Within PET-OMat-S (machine-learned potential), substitutional silicon on the arsenic site in MgPt5As (space group P4/mmm) (substitution level 1/4) is found to have a substitution energy of -1.21 eV.

Within PBEsol, substitutional yttrium on the bismuth site in Bi2O2Te (space group I4/mmm) (substitution level 1/10) is found to have a substitution energy of -5.13 eV.

Within MACE-MPA-0 (machine-learned potential), substitutional zinc on the silicon site in NaAlSi (space group P4/nmm) (substitution level 1/8) is found to have a substitution energy of 0.46 eV.

Within rVV10, substitutional nickel on the niobium site in 1T-NbSe2 (substitution level 1/9) is found to have a substitution energy of 2.05 eV.

Within MACE-MPA-0 (machine-learned potential), substitutional aluminum on the zinc site (next to 4 Ir and 4 Zn) in TaIrZn2 (space group F-43m) (substitution level 1/16) is found to have a substitution energy of -0.93 eV.

Substitutional palladium on the copper site in YbCuSb (space group P63/mmc) (substitution level 1/8) was studied in PBEsol, where its substitution energy equals -0.90 eV.

Mn substituting for Fe in FeNi6Ge (space group P4/mmm) (1 in 4) was studied in r²SCAN+rVV10 (remark: doubtful: it includes the strain energy of another functional's geometry), where its substitution energy equals -0.39 eV.

Within PET-OMat-S (machine-learned potential), a cobalt substitutional (7-fold site) in alpha-B (space group R-3m) (substitution level 1/48) is found to have a substitution energy of 1.55 eV.

Within r²SCAN+SOC, Ag substituting for Zn in Rh2ZnSn4 (space group R-3m) (1 in 4) is found to have a substitution energy of 0.17 eV.

Within MACE-MPA-0 (machine-learned potential), Mg substituting for Si (site 3 of 4) in SiGe (space group R3) (1 in 24) is found to have a substitution energy of 0.85 eV.

Substitutional tantalum on the manganese site in full-Heusler MnCo2Si (substitution level 1/8) was studied in PET-OMat-S (machine-learned potential), where its substitution energy equals 0.32 eV.

Within r2SCAN, substitutional indium on the tin site in PtAu2Sn3 (space group R-3c) (substitution level 1/12) is found to have a substitution energy of -0.29 eV.

Ti substituting for V (site 2 of 3) in V5Al (space group C2/m) (1 in 20) was studied in PET-OMAD-S (machine-learned potential), where its substitution energy equals 0.07 eV.

Within HSE06, Mn substituting for Al in TaCo2Al (space group Fm-3m) (1 in 8) is found to have a substitution energy of 0.99 eV.

Within r2SCAN, substitutional fluorine on the oxygen site (2-fold site) in BaO8Cl2 (space group Fddd) (substitution level 1/32) is found to have a substitution energy of -0.10 eV.

Within WC, Cr substituting for V in ZnV2O4 (space group I41/amd) (1 in 8) (remark: doubtful: it includes the strain energy of another functional's geometry) is found to have a substitution energy of 0.89 eV.

Within r²SCAN+rVV10, substitutional gallium on the aluminum site (next to 2 Co and 6 Fe) in FeCoAl2 (space group Pmma) (substitution level 1/16) (remark: doubtful: it includes the strain energy of another functional's geometry) is found to have a substitution energy of 0.10 eV.

Within r2SCAN, substitutional silicon on the phosphorus site (site 4 of 4) in B3P2Sb (space group P3m1) (substitution level 1/16) (remark: doubtful) is found to have a substitution energy of 0.75 eV.

Within HSE06, substitutional tin on the arsenic site in ordered YAs0.25Sb0.75 (space group Cmmm) (substitution level 1/4) (remark: doubtful: it includes the strain energy of another functional's geometry) is found to have a substitution energy of 2.31 eV.

Within r²SCAN+rVV10, substitutional germanium on the selenium site (site 1 of 2) in 4H(b)-TaSe2 (substitution level 1/24) is found to have a substitution energy of 2.27 eV.

Within r²SCAN+rVV10, B substituting for C in MgCN2 (space group I-42d) (1 in 8) is found to have a substitution energy of 0.95 eV.

Within PET-MAD-S 1.6 (machine-learned potential), substitutional lanthanum on the strontium site in BaSr4Ca4 (space group I4/mmm) (substitution level 1/12) is found to have a substitution energy of 0.47 eV.

Substitutional chlorine on the selenium site in Tl3VSe4 (space group I-43m) (substitution level 1/16) was studied in PET-OMat-S (machine-learned potential), where its substitution energy equals -1.04 eV.

Substitutional magnesium on the indium site in InGa2As3 (space group C2221) (substitution level 1/4) was studied in PBEsol (remark: doubtful: it relaxed to a cell whose proportions differ from the given one's by over 8%), where its substitution energy equals 0.09 eV.